First-principles data

crystal  space group  functional  magnetic moment per atom [μB/atom]
gamma-CuI  F-43m  r2SCAN+D3  0.00